With r2SCAN+rVV10, we obtain for a free-standing (112) slab of tetragonal (P42/nmc) HfO2 with 8 cation layers (indexed on a 3.6 × 3.6 × 5.2 Å cell, with 3 × (O replaced by 2 F) on each face per 36 Å² cell) (remark: not checked against measurements; it may have no barrier to the lower form; only metastable) a separation of cation layers 7 and 8 (layer 1 at the face with the higher vacuum level) of 1.758 Å. With r2SCAN+rVV10, we obtain for an isolated slab with 8 metal-atom layers built from bulk P21/c Hf0.5Zr0.5O2 in the (011) orientation (Hf and Zr in alternate planes, with 1 × (O added as a peroxide) on each face per 38 Å² cell) (remark: not checked against measurements) a separation of cation layers 7 and 8 (layer 1 at the face with the higher vacuum level) of 1.367 Å.